BN (F-43m): theory against experiment

Band gap: calculated: hybrid DFT (HSE06) 5.79 eV; dielectric-dependent hybrid r2SCAN 6.68 eV; r2SCAN+rVV10 4.95 eV | expt.: 6.4 eV (cubic); 6.2 eV (zincblende, 298 K); 6.0 eV (cubic, uncertainty 0.5 eV, X-ray emission spectra); 6.1 eV (zinc blende, indirect)